amorphous In-Ga-Zn oxide (In:Ga:Zn = 5:1:6), O atom (bonded to 1 In, 1 Ga and 1 Zn; 3.81 Å from the defect) at interstitial H (charge -1; as a hydroxyl; nearest metals Zn at 2.4 Å, Zn at 2.5 Å, In at 2.7 Å, Zn at 2.9 Å and Zn at 3.3 Å) by r²SCAN (remark: such values missed their lab check; a learned potential made the glass; it may ionize in a larger cell; metals trap two of the electrons, and in HSE06 such forms are almost never as stable as charge +1; the sign means little, as η is near 1) -> C_Q (e²qQ/h) of ¹⁷O 3.42 MHz, quadrupolar asymmetry 0.98
amorphous multicomponent oxide with In, Ga and Zn cations in a mole ratio of 1:1:2, O atom (bonded to 2 In, 1 Ga and 1 Zn; 3.99 Å from the defect) at an O vacancy (charge 0; the missing O was bonded to 3 In and 1 Zn; nearest metals In at 1.8 Å, Zn at 1.8 Å, In at 2.2 Å, In at 2.9 Å and Zn at 3.7 Å) by r²SCAN (remark: such values missed their lab check; a learned potential made the glass) -> C_Q (e²qQ/h) of ¹⁷O -3.00 MHz, quadrupolar asymmetry 0.75
amorphous In-Zn oxide (In:Zn = 1:2), O atom (bonded to 3 In; 3.92 Å from the defect) at interstitial H (charge -1; as a hydroxyl; nearest metals Zn at 2.5 Å, Zn at 2.5 Å, Zn at 2.7 Å, In at 2.9 Å and Zn at 3.1 Å) by HSE06 on r2SCAN geometries (remark: such values missed their lab check; a learned potential made the glass; it may ionize in a larger cell; metals trap two of the electrons, and in HSE06 such forms are almost never as stable as charge +1; includes a lasting rearrangement of the glass) -> C_Q (e²qQ/h) of ¹⁷O 5.60 MHz
amorphous multicomponent oxide with In, Ga and Zn cations in a mole ratio of 2:1:1, O atom (bonded to 2 In, 1 Ga and 1 Zn at 1.87 to 2.54 Å), quenched structure 3, no defects by HSE06 on r2SCAN geometries (remark: such values missed their lab check; a learned potential made the glass) -> C_Q (e²qQ/h) of ¹⁷O 3.52 MHz
amorphous InGaZnO$_{4}$ cooled from the melt at 270 K/ps, O atom (bonded to 2 In, 1 Ga and 1 Zn at 1.84 to 2.32 Å), quenched structure 2, no defects by HSE06 on r2SCAN geometries (remark: such values missed their lab check; a learned potential made the glass; the sign means little, as η is near 1) -> C_Q (e²qQ/h) of ¹⁷O 3.65 MHz
amorphous multicomponent oxide with In, Ga and Zn cations in a mole ratio of 4:1:1, O atom (bonded to 2 In and 1 Ga; 2.25 Å from the defect) at interstitial H (charge +1; as a hydroxyl; nearest metals In at 2.5 Å, In at 2.6 Å, In at 2.8 Å, Ga at 3.1 Å and In at 3.1 Å) by r²SCAN (remark: such values missed their lab check; a learned potential made the glass) -> C_Q (e²qQ/h) of ¹⁷O 4.22 MHz, quadrupolar asymmetry 0.47
amorphous multicomponent oxide with In, Ga and Zn cations in a mole ratio of 10:1:1, O atom (bonded to 4 In at 2.12 to 2.29 Å), quenched structure 2, no defects by HSE06 on r2SCAN geometries (remark: such values missed their lab check; a learned potential made the glass) -> C_Q (e²qQ/h) of ¹⁷O -3.15 MHz
amorphous In-Ga-O with In:Ga = 3:1, O atom (neighbours Ga at 1.88 Å (which has 4 O), Ga at 1.94 Å (5 O), In at 2.12 Å (5 O); 2.93 Å from the defect) at an O vacancy (charge 0; the missing O was bonded to 3 In and 1 Ga; nearest metals Ga at 1.6 Å, In at 1.9 Å, In at 2.4 Å, In at 2.5 Å and In at 3.7 Å) by HSE06 on r2SCAN geometries (remark: such values missed their lab check; a learned potential made the glass) -> C_Q (e²qQ/h) of ¹⁷O 6.76 MHz, quadrupolar asymmetry 0.36